{"compound": "Ge1 O1", "space_group": "R3, no. 146", "method": "r2SCAN with the gap of HSE06, with independent particles", "film extinction coefficient at 248 nm": 1.38, "real part of the film's complex refractive index at 248 nm": 2.49}
{"compound": "alpha-MoO3", "space_group": "Pnma", "method": "r2SCAN+U with the gap of HSE06, with independent particles", "film extinction coefficient at 248 nm": 0.90, "real part of the film's complex refractive index at 248 nm": 3.31}
{"compound": "In2 Mg1 Se2 Te2", "space_group": "C2, no. 5", "method": "r2SCAN+rVV10 with the gap of HSE06, with independent particles", "film extinction coefficient at 248 nm": 1.62, "real part of the film's complex refractive index at 248 nm": 2.95}
{"compound": "LiAlTe2", "space_group": "I-42d", "method": "r2SCAN+rVV10 with the gap of HSE06, with independent particles", "film extinction coefficient at 248 nm": 1.50, "real part of the film's complex refractive index at 248 nm": 3.40}
{"compound": "B4 W1 Y1", "space_group": "Pbam, no. 55", "method": "r2SCAN with the gap of HSE06, with independent particles", "film extinction coefficient at 248 nm": 2.03, "real part of the film's complex refractive index at 248 nm": 2.65}
{"compound": "2H delafossite CuCoO2", "method": "r2SCAN+U with the gap of HSE06, with independent particles", "film extinction coefficient at 248 nm": 1.70, "real part of the film's complex refractive index at 248 nm": 2.91}
{"compound": "CaY3Se4", "space_group": "Pm-3m", "method": "r2SCAN, with independent particles", "film extinction coefficient at 248 nm": 1.17, "real part of the film's complex refractive index at 248 nm": 2.78}
{"compound": "VMoO5F", "space_group": "Pc", "method": "r2SCAN+U with the gap of HSE06, with independent particles", "film extinction coefficient at 248 nm": 1.31, "real part of the film's complex refractive index at 248 nm": 2.97}
{"compound": "Bi4 S3 Te3", "space_group": "R3m, no. 160", "method": "r2SCAN+rVV10 with the gap of HSE06, with independent particles", "film extinction coefficient at 248 nm": 2.72, "real part of the film's complex refractive index at 248 nm": 0.85}
{"compound": "Hf1 N7 Nb2 O3 Sc1 Ta2", "space_group": "Cm, no. 8", "method": "r2SCAN with the gap of HSE06, with independent particles", "film extinction coefficient at 248 nm": 1.50, "real part of the film's complex refractive index at 248 nm": 2.93}
{"compound": "Nb1 O10 V3", "space_group": "P4, no. 75", "method": "r2SCAN+U with the gap of HSE06, with independent particles", "film extinction coefficient at 248 nm": 1.41, "real part of the film's complex refractive index at 248 nm": 2.91}
{"compound": "Bi1 Cl3", "space_group": "R-3c, no. 167", "method": "r2SCAN with the gap of HSE06, with independent particles", "film extinction coefficient at 248 nm": 1.05, "real part of the film's complex refractive index at 248 nm": 2.71}
{"compound": "Cu4 S5 Se1 Si2", "space_group": "P1, no. 1", "method": "r2SCAN with the gap of HSE06, with independent particles", "film extinction coefficient at 248 nm": 1.56, "real part of the film's complex refractive index at 248 nm": 2.79}
{"compound": "Al1 Ba2 Bi1 Se5", "space_group": "Pnma, no. 62", "method": "r2SCAN with the gap of HSE06, with independent particles", "film extinction coefficient at 248 nm": 1.26, "real part of the film's complex refractive index at 248 nm": 2.61}
{"compound": "Ba3 Hf2 S9 Ti1", "space_group": "P6_3/mmc, no. 194", "method": "r2SCAN with the gap of HSE06, with independent particles", "film extinction coefficient at 248 nm": 1.06, "real part of the film's complex refractive index at 248 nm": 2.00}
{"compound": "B6 Ba2 Ir3 Os3 Sr1", "space_group": "F222, no. 22", "method": "r2SCAN, with independent particles", "film extinction coefficient at 248 nm": 1.76, "real part of the film's complex refractive index at 248 nm": 2.08}
{"compound": "Ba2 O4 Y1", "space_group": "I4/mmm, no. 139", "method": "r2SCAN, with independent particles", "film extinction coefficient at 248 nm": 0.02, "real part of the film's complex refractive index at 248 nm": 2.20}
{"compound": "Re3 Ru2 Ta9 W1", "space_group": "I4mm, no. 107", "method": "r2SCAN, with independent particles", "film extinction coefficient at 248 nm": 2.96, "real part of the film's complex refractive index at 248 nm": 2.76}
{"compound": "BiAuO2", "space_group": "Pnma", "method": "r2SCAN with the gap of HSE06, with independent particles", "film extinction coefficient at 248 nm": 1.57, "real part of the film's complex refractive index at 248 nm": 2.78}
{"compound": "In1 K1 Mo1 O6 Pb1", "space_group": "R3, no. 146", "method": "r2SCAN with the gap of HSE06, with independent particles", "film extinction coefficient at 248 nm": 1.66, "real part of the film's complex refractive index at 248 nm": 2.28}
{"compound": "BaPbHfTiS6", "space_group": "P21/m", "method": "r2SCAN with the gap of HSE06, with independent particles", "film extinction coefficient at 248 nm": 1.74, "real part of the film's complex refractive index at 248 nm": 2.80}
{"compound": "Mg1 N3 Ti2", "space_group": "P-3m1, no. 164", "method": "r2SCAN, with independent particles", "film extinction coefficient at 248 nm": 1.39, "real part of the film's complex refractive index at 248 nm": 2.62}